Calculated properties

| Crystal | Space group | Theory | Result |
|---|---|---|---|
| Y2As4O9 | P-1 | r²SCAN | E(VB) − E(VB−1) 0.10 eV |
| Y(SeO3)Cl | Pnma | r²SCAN | electron effective mass along b 1.8 m₀; effective electron mass in the c direction 10 m₀; effective electron mass in the a direction 11 m₀ |
| CuMgO2 | I41/amd | r²SCAN+U | E_f -1.9 eV/atom |
| Sr3Pt2Au | Cmmm | r²SCAN | mean Bader atomic volume of strontium 18.2 Å3; mean Bader atomic volume of platinum 33.0 Å3; mean Bader atomic volume of gold 32.2 Å3 |
| In3Sb5O12 | I-43m | r²SCAN | distance between the nearest antimony and oxygen atoms 1.99 Å; distance between the nearest indium and oxygen atoms 2.16 Å |
| Cd2SnGeP4 | I-4 | r²SCAN | conduction-band effective mass 0.10 m₀ |
| LiEuH3 | Pm-3m | r²SCAN | spectral reflectance R(λ) at 450 nm 14 %; spectral reflectance R(λ) at 550 nm 17 %; spectral reflectance R(λ) at 633 nm 18 %; spectral reflectance R(λ) at 650 nm 18 % |
| Cs2Pd2NpTe4 | C2/m | r²SCAN+rVV10 | distance between the nearest palladium and tellurium atoms 2.65 Å; distance between the nearest neptunium and tellurium atoms 3.07 Å; distance between the nearest cesium and tellurium atoms 3.74 Å |
| AuC3NH5Cl | P21/m | r²SCAN+rVV10 | elastic shear modulus 4.8 GPa; tensile modulus 12.8 GPa; Poisson ratio 0.34; ρ_calc 3.67 g/cm3; bulk modulus B 12.5 GPa; elastic anisotropy index Aᵁ 3.8 |
| MoAl3 | Immm | r²SCAN | EFG Vzz (Mo) 6.43 ×10²¹ V/m²; EFG asymmetry (Mo) 0.95; absolute value of eQV_zz/h at the molybdenum nucleus 3.42 MHz; highest nuclear quadrupole resonance frequency of molybdenum 0.911 MHz |
| InUI6 | R-3 | r²SCAN+U | distance between the nearest indium and iodine atoms 2.96 Å; distance between the nearest uranium and iodine atoms 3.14 Å |
| TlCaLaBr6 | P-31c | HSE | computed band gap Eg 4.5 eV |
| Hf2Rh2SbAs | Pm | r²SCAN | volume per atom 19 A^3/atom |
| CaMg2Ti2O7 | Cmc21 | r²SCAN | volume per atom 11 A^3/atom |
| CoP4O11 (cobalt ultraphosphate) | P-1 | r²SCAN+U | μ0M 0.18 T |
| Ru2HfAl | P4/mmm | r²SCAN | Ru 4d PDOS per atom integrated over occupied states 7.5; band center ε_4d − EF of occupied Ru states -2.08 eV; Hf 5d PDOS per atom integrated over occupied states 2.8; band center ε_5d − EF of occupied Hf states -2.58 eV; Al 3p PDOS per atom integrated over occupied states 2.1; band center ε_3p − EF of occupied Al states -3.33 eV |
| LaNi5Zn7 | Imm2 | r²SCAN | lightness in the CIE L*a*b* color space 81; CIE a* 1; color parameter b* 4; CIE 1976 a,b chroma 4 |
| RbAgHfTe3 | P21/m | HSE | computed direct band gap 0.77 eV; computed energy gap including spin-orbit interaction 0.58 eV; computed minimum vertical band gap in the presence of SOC 0.61 eV |
| Y2Mg2Ge3 | C2/m | r²SCAN | ħω_p 2.83 eV; RMS Fermi velocity 4.39 ×10⁵ m/s; λ × ρ0 28.7 ×10⁻¹⁶ Ω m²; min. plasma freq. 2.21 eV; largest intraband plasma frequency 3.22 eV; resistivity scaling figure of merit ρλ for the best axis 22.4 ×10⁻¹⁶ Ω m² |
| Y3SiSe2 | Immm | r²SCAN | volume per atom 24 A^3/atom |
| C7H13FeNO9 | P-1 | r²SCAN+U+rVV10 | elastic modulus c45 4.7 GPa; elastic modulus c46 9.4 GPa; elastic modulus c56 1.5 GPa |
| LiGdCr2O8 | I-4m2 | r²SCAN shifted to the HSE06 gap | refractive index in the long-wavelength limit 2.13; optical dielectric constant 4.55; real part of the complex refractive index at 589 nm 2.23; double refraction at long wavelengths 0.120; birefringence Δn at 589 nm 0.130; V-number 16 |
| C5NCl5 | Pc | r²SCAN+rVV10 shifted to the HSE06 gap | n(589 nm) at 30° from the a axis 1.79; real part of the refractive index for E ∥ b at 589 nm 1.86; index of refraction at 589 nm for light polarized 39° from the c-axis 2.12 |
| Sc4Rh7Ge6 | Im-3m | r²SCAN | ħω_p 2.85 eV; RMS Fermi velocity 3.27 ×10⁵ m/s; λ × ρ0 21.4 ×10⁻¹⁶ Ω m² |
| C10H16N4O8P2 | P-1 | r²SCAN+rVV10 | effective electron mass at 14° to the a* axis 11 m₀; conduction-band effective mass at 15° to the b direction 20 m₀ |
| NaAlB14 | Imma | r²SCAN | EFG Vzz (Na) 1.09 ×10²¹ V/m²; EFG asymmetry (Na) 0.28; absolute value of eQV_zz/h at the sodium nucleus 2.75 MHz; highest nuclear quadrupole resonance frequency of sodium 1.39 MHz; EFG Vzz (Al) 4.93 ×10²¹ V/m²; EFG asymmetry (Al) 0.91 |
| NbCr2Si6 | C222 | r²SCAN | magnetization M 0.0 Bohr magnetons per atom |
| γ-Cu9In4 | - | r²SCAN | volume per atom 14 A^3/atom |
| LaMn5P3 | Cmcm | r²SCAN | La 5d PDOS per atom integrated over occupied states 2.3; band center ε_5d − EF of occupied La states -3.09 eV; La 4f PDOS per atom integrated over occupied states 0.2; band center ε_4f − EF of occupied La states -1.99 eV; Mn 3d PDOS per atom integrated over occupied states 5.8; band center ε_3d − EF of occupied Mn states -2.82 eV |
| NbPd3Pt4 | I4/mmm | r²SCAN | mean Bader atomic volume of niobium 11.5 Å3; mean Bader atomic volume of palladium 14.5 Å3; mean Bader atomic volume of platinum 16.9 Å3 |
| Rb4Sn3Cl10 | I4/mmm | r²SCAN+rVV10 | E_f -1.7 eV/atom |
| C4H10ClNO3 | P21 | HSE | computed band gap Eg 6.8 eV |